Calculated properties

Compound	Space group	Method	Result
ClF3Rb4	Pm-3m	PET-OMAD-S (machine-learned potential)	shear modulus (Hill average) 12.24 GPa; Young's modulus (Hill average) 31.35 GPa; highest zone-centre vibration of the computed cell 218.4 cm⁻¹; energy of mixing from RbCl and RbF in the Fm-3m structure 88.86 meV/atom; Poisson's ratio (Hill average) 0.280; longitudinal speed of sound in a polycrystal 3.429 km/s
B4PSb3	P-43m	PET-OMAD-S (machine-learned potential)	shear modulus (Hill average) 72.30 GPa; Young's modulus (Hill average) 179.4 GPa; highest zone-centre vibration of the computed cell 661.7 cm⁻¹; energy of mixing from BP and BSb in the F-43m structure 77.08 meV/atom; Poisson's ratio (Hill average) 0.240; Vickers hardness (empirical estimate) 10.92 GPa
AuAg2Sn	P-6m2	GGA-PBEsol	shear modulus (Hill average) 11.92 GPa; Young's modulus (Hill average) 34.36 GPa; elastic constant C11 109.2 GPa; elastic constant C12 92.02 GPa; elastic constant C13 84.59 GPa; elastic constant C33 150.8 GPa
NbRuGa2	I-4m2	PET-OMat-S (machine-learned potential)	shear modulus (Hill average) 30.50 GPa; Young's modulus (Hill average) 86.07 GPa; elastic constant C11 186.3 GPa; elastic constant C12 169.3 GPa; elastic constant C13 133.3 GPa; elastic constant C33 208.5 GPa